r2SCAN gives interstitial H in amorphous In-Zn oxide (In:Zn = 2:1) (charge -1, with H bonded to Zn at 1.65 Å, In at 1.93 Å, and 2.54 Å from the nearest O) (remark: a learned potential made the glass; this method's wavenumbers just missed their lab check) a highest harmonic wavenumber of H of 1605 cm-1 and a Bader charge of H of -0.46 e.